Calculated properties

transition-state theory on HSE06-D3(BJ)//r²SCAN+rVV10 gives the reaction O-H* + MoO2Cl2 → O-MoO2Cl* + HCl at a full inhibitor layer of (3-aminopropyl)triethoxysilane (bound by APTES + H* → SiC7H18NO2* + C2H6O; 1.4 per nm²) on amorphous SiO2 with 4.1 OH per nm² (1.45 nm² cell, gas at 10 Pa) (remark: not checked against measurements; an unconfirmed saddle; one patch of a glass that a learned potential made; the slab has a lower form; with estimated vibrations) an Arrhenius activation energy of the reaction from the adsorbed state at 400 °C of 1.15 eV, a log10 of the rate constant from the adsorbed state in s⁻¹ at 400 °C of 4.6, a log10 kr (reverse reaction, kr in s⁻¹) at 400 °C of 12.0 and a log10 of the fraction of impinging molecules that react at 400 °C of -6.2.